Calculated properties

When trigonal BaBeO4Si in P31c, no. 159 is calculated with DFT-HSE06, the calculated smallest direct band-gap energy Eg,dir is 6.36 eV.
In the lab, ClKO4 (Pnma) shows a band gap of 6.0 eV (approximate value) and a density of 2520 kg/m³, or 2.52 g/cm³ (298 K). We ran PBE0 on tetragonal ClKO4 in I4_1/a, no. 88 and found that its calculated smallest direct band-gap energy Eg,dir is 8.52 eV, its volumetric mass density is 2.45 g cm⁻³ and its ΔE vs. competing phases is 85 meV atom⁻¹.
When tetragonal AlNaO2 in I-42d, no. 122 is calculated with DFT-HSE06, the calculated smallest direct band-gap energy Eg,dir is 6.07 eV.
We ran DFT-HSE06 on RbNa2Cd3As3 in P63/mcm and found that its calculated smallest direct band-gap energy Eg,dir is 0.36 eV.